Calculated properties

| Compound | System | Method | Remark | Zero-point vibrational energy [eV] | ω<sub>min</sub> (harmonic) [1/cm] | Largest harmonic wavenumber [1/cm] |
|---|---|---|---|---|---|---|
| gaseous Ru(OH)2⁺ | quartet, cation of: dihydroxoruthenium | ωB97X-D3(BJ) | a ground state's spin is unsure | 0.706 | 142 | 3772 |